Calculated properties

ZnAg2Sc3 [P4/mmm, #123] / r²SCAN / modulus of rigidity 38.8 GPa / Young modulus 101 GPa / Poisson's coefficient ν 0.31 / crystal density 5.93 g/cm^3 / K 86.6 GPa / universal anisotropy index (5G_V/G_R + K_V/K_R − 6) 1.1
NiPt7Cu4 [P-3m1] / r²SCAN / average QTAIM atomic volume of Ni 10.4 Å^3 / average QTAIM atomic volume of Pt 16.1 Å^3 / average QTAIM atomic volume of Cu 10.8 Å^3
VNi4Pd3 [I4/mmm] / r²SCAN / crystal density 10.1 g/cm^3
Al2Pd2NiMnTi2 [P-4m2, #115] / r²SCAN / Im ε_inter at ħω = 3 eV 21 / Im ε_inter at ħω = 5 eV 7.0
ZrCuAgTe3 [C2/m, #12] / r2SCAN + spin-orbit coupling / valence-band spin splitting 0.00 meV / VB spin-splitting coefficient α 0.00 eV Å / SOC-induced conduction-band spin splitting 0.00 meV / coefficient α of the linear-in-k spin splitting in the conduction band 0.00 eV Å
Ni15TaGe4 [P4/mmm, #123] / r²SCAN / Im ε_inter at ħω = 0.5 eV 24 / Im ε_inter at ħω = 0.75 eV 47 / Im ε_inter at ħω = 1 eV 58 / Im ε_inter at ħω = 1.25 eV 70 / Im ε_inter at ħω = 1.5 eV 53 / Im ε_inter at ħω = 2 eV 26
C13H12N2O4S2 [P-1, #2] / r2SCAN+rVV10 shifted to the HSE06 gap / RI at 589 nm (33° from the c axis) 1.64 / index of refraction at 58° to the a-axis for a wavelength of 589 nm 1.91 / refractive index at 589 nm for light polarized at 19° to b 2.03
Cu2CaO2 [I41/amd, #141] / r²SCAN / main component V_zz of the EFG tensor at Ca -5.76 ×10²¹ V/m² / EFG asymmetry parameter η at the Ca site 0.00 / modulus of the calcium nuclear quadrupole coupling e²Qq/h 5.68 MHz / highest ν_NQR(Ca) 1.22 MHz / main component V_zz of the EFG tensor at Cu -9.54 ×10²¹ V/m² / EFG asymmetry parameter η at the Cu site 0.47
Ho3Pd4Ge4 [Immm] / r²SCAN / formation energy from the elements -0.96 eV atom⁻¹
Cu2CaF12 [P-4m2, #115] / r2SCAN+rVV10 shifted to the HSE06 gap / n(E ⊥ c) at 589 nm 2.62 / c-axis refractive index at 589 nm 2.45
CdPH [Ama2] / r²SCAN / splitting of the top two valence bands 0.72 eV
Mg3Mo2O10H2 [P21/c, #14] / r²SCAN / V/N 12.3 Å3/atom
AlIrVHf [F-43m, #216] / r²SCAN / VBM offset between the two spin channels 0.58 eV / fully spin-polarised energy range at the bottom of the conduction band 0.33 eV
La4AsP2Te [P2/m] / r2SCAN+rVV10 / real part of the dielectric function at 633 nm 8.9 / imaginary part of the dielectric function at 633 nm 6.1
Ba3Si2P4 [C2/c, #15] / r2SCAN+rVV10 shifted to the HSE06 gap / static index of refraction (electronic only) 3.16 / high-frequency dielectric constant ε_∞ 9.97 / RI at 589 nm 3.71 / double refraction at long wavelengths 0.275 / birefringence value (Δn) at λ = 589 nm 0.472 / direct absorption onset at α = 1 μm⁻¹ 1.30 eV
Sr2RhZn5 [I4mm] / r²SCAN / real part of the dielectric function at 633 nm -9.3 / imaginary part of the dielectric function at 633 nm 13
Al2Pd3Mn [P4/mmm, #123] / r2SCAN + spin-orbit coupling / magnetic anisotropy constant K -0.20 MJ/m³ / MAE -0.11 meV per magnetic atom
Ca2TiRh5B2 [P4/mbm] / r²SCAN / intensity reflection coefficient at 450 nm 48 % / intensity reflection coefficient at 550 nm 48 % / intensity reflection coefficient at 633 nm 46 % / intensity reflection coefficient at 650 nm 46 %
Zr2CrS4 [C2/m, #12] / r²SCAN / average QTAIM atomic volume of Cr 11.0 Å^3 / average QTAIM atomic volume of Zr 13.1 Å^3 / average QTAIM atomic volume of S 24.6 Å^3
IrTeSe2 [P1, #1] / r²SCAN / V/N 24.5 Å3/atom
Mn8BaO16 [P2/c, #13] / r2SCAN+U / total magnetic moment per atom 0.00 μB per atom
Al5NiZr2 [Pbam, #55] / r²SCAN / avg. Im ε_inter for λ from 800 to 2500 nm 30
K3Cu2PdBr9 [P-3m1] / r2SCAN+U+rVV10 / nearest-neighbour bond length d(Cu–Br) 2.52 Å / nearest-neighbour bond length d(Pd–Br) 2.54 Å / nearest-neighbour bond length d(K–Br) 3.54 Å
Nb5SnSe8 [C2/m, #12] / r²SCAN / occupied Se 4p band center relative to the Fermi level -4.07 eV
Ta2BiK3O9 [P-3m1, #164] / r²SCAN / Ta 5d electron count per atom (filled states) 2.4 / occupied Ta 5d band centre relative to the VBM -3.55 eV / O 2p electron count per atom (filled states) 5.0 / occupied O 2p band centre relative to the VBM -2.11 eV
PtRhMg4La2 [Amm2, #38] / r²SCAN / main component V_zz of the EFG tensor at Rh 12.7 ×10²¹ V/m² / EFG asymmetry parameter η at the Rh site 0.71
CsHBrF [Pm, #6] / r2SCAN+rVV10 / formation energy from the elements -1.85 eV atom⁻¹
Tb10B2Br15 [P-1, #2] / r2SCAN+rVV10 / formation energy from the elements -1.78 eV atom⁻¹
Ag3LaSr2 [Cmmm, #65] / r²SCAN / wavelength at the reflectance minimum 530 nm / reflectance at the dip minimum 38 %
Pt3PdW2 [Pmm2, #25] / r²SCAN / second-order elastic constant C44 189 GPa / second-order elastic constant C55 90.3 GPa / second-order elastic constant C66 172 GPa
Ir2TaScSb2 [Pmn21, #31], Mössbauer hyperfine parameters of 193Ir / r²SCAN / mean IS (vs. metallic Ir) 0.47 mm/s
Pt9NbTi2 [P4/mmm, #123] / r²SCAN / average Bader charge of Ti 1.68 e / average Bader charge of Nb 1.69 e / average Bader charge of Pt -0.56 e